compound, symmetry, functional, remark, result
Ti6Mn4FeRu, I4/mmm, PBEsol, -, total magnetic moment per atom 0.2 μB/atom
NaKRbP, P6_3mc, r2SCAN, -, calculated E_g (direct) 0.708 eV
Hg2Cd3, C2/m, LDA, doubtful: it relaxed to a cell whose proportions differ from the given one's by over 8%; without LO-TO splitting, highest Γ-point phonon frequency 156 cm⁻¹
Hg2CdMgSe4, Cm, M06-HF, -, calculated E_g 5.6 eV